First-principles data

WSb2O8 [Pc] was studied in r2SCAN+rVV10, where its magnetization M equals 0.00 μB per atom.
Cu3NiSiS5 [P1] was studied in DFT-r2SCAN, where its ρ_calc equals 4.21 g/cc, its energy relative to competing phases equals 26 meV atom⁻¹, its atomisation energy per atom equals 4.07 eV atom⁻¹ and its density of states at the Fermi level equals 0.31 per eV per atom.